Ga2 Pd6 Sc1(010) slab in #12, 9.0 Å thick layer by r2SCAN -> electronic DOS in a window of about ±0.2 eV centered on the Fermi energy 0.463 states/eV per atom
Mg2 Rh1(110) slab in #139, 8.9 Å thick layer by rVV10 (remark: doubtful) -> electronic DOS in a window of about ±0.2 eV centered on the Fermi energy 0.487 states/eV per atom